Simulation summary

formula & system & functional & remark & result \\
\hline
bare monoclinic ZrO2(-111) & N atom (bonded to 2 C and Zr, and to Zr of the surface; one of 2 alike) of intact adsorbed Zr(NMe2)4, coverage 0.75 per nm² & PBEsol ΔSCF on r²SCAN+rVV10 geometries & its lab check passed, but had no case like this; at best metastable, as a reacted form is lower & core-level N 1s binding energy (from the vacuum level of the adsorbate-free surface, calibrated to one measured line) 402.80 eV \\
α-cristobalite SiO2(101) with 4.9 single silanols per nm² & N atom (in a molecule with no bond to the surface; bonded to H, N and C; accepting an H bond from O) of intact adsorbed tBuNHNH2, coverage 0.61 per nm² & HSE06 ΔSCF on r²SCAN+rVV10 geometries & its lab check passed, but had no case like this & core-level N 1s binding energy (from the vacuum level of the adsorbate-free surface, calibrated to one measured line) 406.10 eV \\
β-Si₃N₄(0001) termination carrying 6.0 NH₂ + 6.0 NH per nm² & N atom (in C2H10N3Si; bonded to 2 H and N) of the adsorbed product of the step N-SiH(NMe2)2* + N2H4 → N-SiH(NMe2)(NHNH2)* + HNMe2 (earlier: SiH(NMe2)3 binds at N-H and loses NMe2 as HNMe2), 0.67 nm⁻² coverage & PBEsol ΔSCF on r²SCAN+rVV10 geometries & its lab check passed, but had no case like this; the product may have lower forms & core-level N 1s binding energy (from the vacuum level of the adsorbate-free surface, calibrated to one measured line) 403.74 eV; core-level N 1s binding-energy shift (relative to the substrate's own line) 3.19 eV \\
hydroxylated monoclinic HfO2(001), with 7.6 bridging OH per nm² & N atom (in C8H26N4Zr; bonded to H, 2 C and Zr; donating an H bond to O; one of 2 alike) of reacted Zr(NMe2)4 (turned into C8H26N4Zr (with H2 from the slab, on O)), coverage 0.95 per nm² & HSE06 ΔSCF on r²SCAN+rVV10 geometries & its lab check passed, but had no case like this; other products may be lower & core-level N 1s binding energy (from the vacuum level of the adsorbate-free surface, calibrated to one measured line) 404.66 eV \\